DFT results

BeZn2Te3 (Imm2) | HSE | theoretical E_gap 2.81 eV
In2GaAl2P5 (I-4m2, No. 119) | HSE | theoretical E_gap 2.24 eV
CsKIn2Cl6 (R3) | GGA-PBEsol | theoretical E_gap 1.72 eV
ZrVZn (P4/nmm, No. 129), external pressure of 2.5 GPa | HSE | theoretical E_gap 0.00 eV
Ru3CuAl4 (Pmmm, No. 47) | HSE | theoretical E_gap 0.00 eV
chalcopyrite cadmium germanium diarsenide, +3.6% shear deformation between [001] and [110] | HSE | theoretical E_gap 0.40 eV; vs observed: unstrained CdGeAs2 (I-42d): band gap = 0.53 eV (0 K)
Ba2Al2Se5 (P-3m1, No. 164) | LDA | theoretical E_gap 1.53 eV
SnPbGe4S2Te4 (Cm), +3% biaxial strain in the (001) plane, other dimensions held | HSE | theoretical E_gap 0.86 eV
Rb2YSbTe4 (P2/m, No. 10) | revPBE0 | theoretical E_gap 2.37 eV
tin(IV) oxide (Cc, No. 9) | DD-RSH-CAM | theoretical E_gap 6.38 eV; vs observed: SnO2 (phase not stated): band gap = 3.6 eV (macroscopic bulk)
Sr2Au2SSeF2 (P4mm) | PBEsol+D3(BJ) | theoretical E_gap 0.30 eV
PdAu3Zn4 (P4/mmm, No. 123) | WC | theoretical E_gap 0.00 eV
Pd2Al (I4/mmm, No. 139) | r²SCAN | theoretical E_gap 0.00 eV
B1 potassium bromide | RS-DDH | theoretical E_gap 7.23 eV; vs observed: band gap = 7.5 eV (rock-salt, approximate)
silicon ditelluride (I-42d, No. 122), -1.6% [001] uniaxial strain | HSE | theoretical E_gap 1.74 eV
BaTiP2O8 (P-3m1, No. 164) | HSE | theoretical E_gap 4.15 eV; vs observed: BaTiP2O8 (phase not stated): band gap = 3.8 eV (298 K)